compound; symmetry; system; functional; CBM depth below vacuum [eV]
ordered Sb₂Se₂.₅S₀.₅; Pmn2₁, orthorhombic; isolated sheet, 2 ML; HSE06@PBE; 4.0